Calculated properties

NbSSe (space group No. 160) | rVV10 | density: 5.257 g cm⁻³ | average nearest-neighbour interatomic distance: 2.548 Å | unit-cell edge length a: 3.441 Å | unit-cell edge length c: 37.69 Å | ⟨d_NN⟩ (Nb site, 6-fold coordination): 2.572 Å
In3Al3PSb5 (space group No. 25) | PBEsol | density: 6.236 g cm⁻³ | average nearest-neighbour interatomic distance: 2.846 Å | unit-cell edge length a: 5.430 Å | unit-cell parameter b: 5.614 Å | unit-cell edge length c: 9.304 Å | Al-site bond distance averaged over the first neighbor shell: 2.943 Å
Pb2STe (space group No. 12) | HSE06 | density: 7.861 g cm⁻³ | average nearest-neighbour interatomic distance: 3.069 Å
OsTe2Br12 (space group No. 12) | r²SCAN+rVV10 | density: 4.776 g cm⁻³ | average nearest-neighbour interatomic distance: 2.509 Å | unit-cell edge length a: 14.46 Å | unit-cell parameter b: 11.34 Å | unit-cell edge length c: 6.528 Å | cell angle beta (conventional cell): 114.2 deg
Au7Si (space group No. 225) | PBEsol | density: 17.10 g cm⁻³ | average nearest-neighbour interatomic distance: 2.890 Å | unit-cell edge length a: 8.175 Å | ⟨d_NN⟩ (Au site, 12-fold coordination): 2.890 Å
Bi4O3Te3 (space group No. 160) | r²SCAN+D3(BJ) | density: 8.696 g cm⁻³ | average nearest-neighbour interatomic distance: 2.688 Å | unit-cell edge length a: 3.955 Å | unit-cell edge length c: 53.58 Å | O-site bond distance averaged over the first neighbor shell: 2.613 Å
TeCl (space group No. 2) | r²SCAN+D3(BJ) | density: 4.590 g cm⁻³ | average nearest-neighbour interatomic distance: 2.617 Å | unit-cell edge length a: 4.053 Å | unit-cell parameter b: 7.125 Å | unit-cell edge length c: 8.769 Å | Cl-site bond distance averaged over the first neighbor shell: 2.686 Å
WCo2Cu (space group No. 139), pressurized to 5 GPa | PBEsol | density: 13.35 g cm⁻³ | average nearest-neighbour interatomic distance: 2.492 Å | ⟨d_NN⟩ (Cu site, 14-fold coordination): 2.648 Å